Simulation summary

HSE06 run on tetragonal SrTiSb (I4/mmm), cell parameters taken from SrScSb finished: lowest optical phonon frequency at Γ (imaginary shown as negative) = 67.64 cm^-1
LDA+U run on Cd2Be4S5Se (R3m) finished: CBM effective mass = 0.34 m₀
SevenNet-l3i5 (machine-learned potential) run on NaLiSeO4 (I-4) finished: G_VRH = 11.17 GPa, isotropic Young's modulus in the Voigt–Reuss–Hill (VRH) scheme = 29.93 GPa, elastic stiffness c11 = 47.76 GPa, elastic stiffness c12 = 24.10 GPa, elastic stiffness c13 = 25.55 GPa, elastic stiffness c33 = 35.93 GPa
AM05 run on orthorhombic CaMgRh₂C₂ (Fmmm), cell parameters taken from CaMgRh₂N₂ finished: calculated electronic band gap = 0.00 eV
HSE06 run on triclinic Sc₃CuO₆ (P1̄), -1.5% (010) biaxial strain finished: calculated lowest direct band-gap energy E_dir = 2.427 eV
PET-OMat-S (machine-learned potential) run on tetragonal Ca₂PtAu (P4/mmm) finished: bulk modulus K = 58 GPa
r²SCAN+D3(BJ) run on tetragonal CsCdTlF₄ (I4mm) finished: orientationally averaged effective hole mass (harmonic average) = 1.954 m₀
r²SCAN run on rhombohedral ScNiF₆ (R3̄) finished: lattice parameter a = 5.149 angstrom, c-axis length = 13.53 angstrom, D_calc = 3.489 g cm⁻³, mean nearest-neighbour distance = 1.909 angstrom, shortest Sc nearest-neighbour distance = 2.019 angstrom, d_max from Sc to its first coordination shell = 2.019 angstrom
TM run on tetragonal BaCu₂O₂ (I4₁/amd) finished: calculated electronic band gap = 1.49 eV
LDA run on triclinic CaMnBr₅Cl (P1) (remark: doubtful: it includes the strain energy of another functional's geometry) finished: formation enthalpy = -1.39 eV/atom
r²SCAN+D3(BJ) run on trigonal NaLi₂AcP₂ (P3̄m1), -4.5% (0001) biaxial strain finished: lowest optical phonon frequency at Γ (imaginary shown as negative) = 111.0 cm^-1
AM05+SOC run on orthorhombic SnPbGe₂ (Pmc2₁), +1.6% equibiaxial strain in (001), other strain components zero finished: electronic DOS in a window of about ±0.2 eV centered on the Fermi energy = 0.097 states/eV per atom
MS2 run on tetragonal AlB₂N₂P (I4̄m2), +1.5% axial strain in the [001] direction finished: E(ε) − E(0) = 2.168 meV per atom, uniaxial stress (tension positive) = 5.191 GPa
GGA-PBEsol run on ScRhPt2 (P4/mmm), -1% uniaxial strain along [100] finished: lowest optical phonon frequency at Γ (imaginary shown as negative) = 122.2 cm^-1
PET-MAD-S 1.6 (machine-learned potential) run on cubic MgYAu₂ (Fm3̄m) finished: formation enthalpy = -0.80 eV/atom
PET-MAD-S 1.6 (machine-learned potential) run on tetragonal Ca₂PtSe (P4/mmm) (remark: without LO-TO splitting) finished: ω_max(Γ) = 201 cm^-1